First-principles data

Zn5STe4 (space group I-4m2) by vdW-DF-cx -> mean electron effective mass 0.10 electron masses
ScIrCoO6 (space group P312), on the lattice of LaIrCoO6 by MACE-MPA-0 (machine-learned potential) -> lowest optical phonon at the zone centre (negative if imaginary) -181.7 cm⁻¹